hydroxylated wurtzite ZnO(0001), with 5.6 bridging OH per nm², surface Zn atom (bonded to 5 O; 1.2 Å below the adsorbate-free surface's top heavy atom; one of 2 alike) beside reacted EtSH (split into C2H5S (on Zn) and H (on O)), coverage 0.92 per nm² by r2SCAN ΔSCF on r2SCAN+rVV10 geometries (remark: its lab check passed, but had no case like this; the slab has an unscreened polarization field; the slab's own field lowers the top's lines by roughly 0.2 eV against the substrate's; its calibration, in a metal, may not carry over; other products may be lower) → Zn 2p3/2 XPS binding energy referred to the vacuum level of the surface before adsorption and calibrated to a single measured peak 1024.26 eV
amorphous InGaZnO4 bearing 6.9 OH groups per square nanometer, surface Zn atom (bonded to 3 O, and to Cl of the adsorbate; 3.3 Å below the adsorbate-free surface's top heavy atom) beside reacted GaCl3 (split into Cl2Ga (on O) and Cl (on Zn)), surface concentration Γ = 0.86 nm⁻² by PBEsol ΔSCF on r2SCAN+rVV10 geometries (remark: its lab check passed, but had no case like this; one small patch, and a learned potential made the glass; the surface is metastable, as it has a lower form; its calibration, in a metal, may not carry over; other products may be lower) → Zn 2p3/2 XPS binding energy referred to the vacuum level of the surface before adsorption and calibrated to a single measured peak 1025.99 eV